* AgScTe₂ (P3̄m1): r²SCAN and r²SCAN+rVV10 low-frequency dielectric constant 25
* Ba₆TeSe₂S₃ (C2/m), temperature: 300 K: r²SCAN+rVV10 cubic anharmonic force as a percentage of the harmonic force at classical thermal displacements 19, four-phonon share of heat-carrying phonon scattering in per cent 7, percent of lattice heat conduction due to interband phonon tunneling 5
* SrCaMo₂O₈ (I4̄m2): r²SCAN average on-site IFC (Sr) 137 N/m, average on-site IFC (Ca) 83 N/m, average on-site IFC (Mo) 990 N/m, average on-site IFC (O) 255 N/m
* CrHfNbO₆ (P4₂nm): r²SCAN+U and HSE06 frequency of the most intense IR-active phonon 313 cm^-1, integrated IR intensity (strongest peak) 2387 km/mol, total infrared intensity 13538 km/mol, highest infrared-active longitudinal optical mode frequency 794 cm^-1
* pyrochlore Lu₂Ti₂O₇, electron transport: r²SCAN with spin–orbit coupling maximum PF/τ at 300 K 8.1 ×10¹⁰ W/(m K² s), maximum PF/τ at 600 K 23 ×10¹⁰ W/(m K² s), maximum PF/τ at 900 K 32 ×10¹⁰ W/(m K² s)
* NiAsF (P21): r²SCAN and PBEsol+U (remark: signs depend on the cell's orientation) piezoelectric tensor component e14 0.02 C/m², piezoelectric tensor component e16 -0.02 C/m², piezoelectric tensor component e21 0.28 C/m², piezoelectric tensor component e22 -0.19 C/m², piezoelectric tensor component e23 0.02 C/m², piezoelectric tensor component e25 -0.13 C/m²
* CsSmGeS₄ (P2₁2₁2₁): r²SCAN (remark: signs depend on the cell's orientation) SHG tensor component d14 0.55 pm/V
* Mg₁₄NiCoO₁₆ (Pmmm): r²SCAN+U maximum phonon wavenumber 691 cm^-1, frequency of the highest longitudinal optical (LO) mode at the Γ point 688 cm^-1, mean phonon frequency 390 cm^-1, θ_D (from mean phonon frequency) 748 K, largest frequency gap in the phonon band structure 0 cm^-1, ZPVE 72.5 meV per atom
* Sr-åkermanite (Sr2MgSi2O7) (P-421m), at 300 K: r²SCAN median MFP of heat-carrying phonons 30 nm, median velocity of the phonons responsible for heat conduction 3.2 km/s, κ-weighted median phonon relaxation time 8.0 ps
* Sr₃BN₃ (P4/mmm), temperature: 600 K: r²SCAN lattice thermal conductivity (κ_l) along [100] 2.5 W/m-K, lattice thermal conductivity κ_l in the b direction 2.5 W/m-K, κ_ph ∥ c 1.7 W/m-K
* Mn₄P₆ON₁₂ (I4̄3m): r²SCAN and HSE06 frequency of the most intense IR-active phonon 1027 cm^-1, integrated IR intensity (strongest peak) 13045 km/mol, total infrared intensity 27424 km/mol, highest infrared-active longitudinal optical mode frequency 1157 cm^-1
* Al(SeO₄)F (C2/c): HSE electronic contribution to the dielectric constant 2.58, index of refraction (n) 1.60, birefringence magnitude 0.053, below-bandgap Fresnel reflectance 0.054, electronic part of the polarisability (α_el) 6.91 Å³ per formula unit
* Cu₂ZnSiSe₃S (Cm), temperature: 300 K: r²SCAN lattice thermal conductivity (κ_l) along [100] 5.3 W/m-K, lattice thermal conductivity κ_l in the b direction 5.2 W/m-K, κ_ph ∥ c 5.2 W/m-K
* LiScPdGe (F4̄3m), temperature: 600 K: r²SCAN median MFP of heat-carrying phonons 16 nm, median velocity of the phonons responsible for heat conduction 2.6 km/s, κ-weighted median phonon relaxation time 4.9 ps
* CuCd₂GaS₄ (Cm): HSE06 with spin–orbit coupling intrinsic carrier concentration at 600 K 6.3e+14 cm^-3, intrinsic carrier concentration at 900 K 4.9e+16 cm^-3
* Na₃NbO₄ (C2/m): r²SCAN maximum phonon wavenumber 781 cm^-1, mean phonon frequency 323 cm^-1, θ_D (from mean phonon frequency) 619 K, largest frequency gap in the phonon band structure 13 cm^-1, ZPVE 60.0 meV per atom, c_V(298 K) 0.708 kJ/(kg K)